TiN(111), with a full layer of O in the places of the next N, after adsorbing 12.9 F per nm² (simulation cell with a 0.93 nm² cross-section parallel to the surface) was studied in r²SCAN+rVV10 (remark: a rebuilt layer, which a real surface needn't reach; from a provisional projection), where its pre-modification ⟨ICOHP(Ti–O)⟩ over unbroken backbonds of outward-displaced surface Ti coordinated by 3 added F equals -4.21 eV and its mean ICOHP after surface treatment for the intact titanium–oxygen back bonds of a lifted surface Ti attached to 3 added F equals -3.92 eV.
Within PBE0-D3(BJ)//ωB97X-D3(BJ), the gas-phase dissociative ionization e⁻ + TiCl(OMe)2 → TiCl(OMe)⁺ + OCH3 + 2 e⁻ (remark: not checked against measurements) is found to have a thermochemical threshold at 0 K of 11.56 eV.
Within r²SCAN+rVV10, a C atom (bonded to 2 O and C, and to W of the surface) of intact adsorbed acetic acid on bare W(110) (coverage 0.88 per nm²) (remark: at best metastable, as a reacted form is lower) is found to have a shortest C–O bond of 1.45 Å, a C-O bond length (max) of 1.47 Å, an internuclear distance of the carbon-carbon bond of 1.50 Å, a C–W(surf) bond length of 2.20 Å and a height above the topmost non-hydrogen atom of the adsorbate-free surface of 2.0 Å.
Within harmonic transition-state theory on r²SCAN+rVV10//rev-vdW-DF2, SiCl* → Cl* + Si* on Ni-terminated δ-Ni₂Si(100) (b < a < c setting) (remark: the same calculation in rev-vdW-DF2 missed its lab check on barriers; the surface itself rearranges; the saddle is mainly another motion than the bond's breaking) is found to have a log₁₀(k_−1/s⁻¹), reverse step, per site with θ = 1 for each reacting adsorbate, T = 300 °C of 7.8.
NH₂⁻ loss from Mo(NH₂)₂⁻ to form Mo(NH₂) in the gas phase was studied in ωB97M-V//ωB97X-D3(BJ) (remark: not checked against measurements; a structure keeps a stray imaginary mode), where its reaction energy for dissociation at 0 K equals 3.47 eV.
Within DFT (PBEsol), the [11̄00]-oriented open step edge on the (0001) face of Ti [P6₃/mmc, #194] (unreconstructed monatomic steps, vicinal (112̄4) surface, terrace width 2.9 Å, averaged over the two alternating steps) is found to have a drop in ledge energy per repeat length on geometry optimization of 27 meV, a number of extra broken bonds per step period relative to the terraces (3.41 Å cutoff) of 4, a period along the step edge of 5.02 Å and a height difference between adjacent terraces of 2.30 Å.
a pair of neutral V and Ir atoms in vacuum (lowest state found, positive when the dipole vector (− to +) points toward Ir) was studied in scalar-relativistic r²SCAN, where its dipole moment with the atoms 0.3 Å apart equals -0.01 D, its dipole moment with the atoms 0.35 Å apart equals 0.56 D, its dipole moment with the atoms 0.4 Å apart equals -1.57 D, its dipole moment with the atoms 0.45 Å apart equals 1.47 D, its dipole moment with the atoms 0.5 Å apart equals -1.36 D and its dipole moment with the atoms 0.6 Å apart equals -0.82 D.
Na interstitial in a-Ta₃N₅ (midgap Fermi level) was studied in r²SCAN+rVV10 on r²SCAN geometries (remark: not checked against measurements; a learned potential made the glass), where its lowest-energy charge state equals 1 e.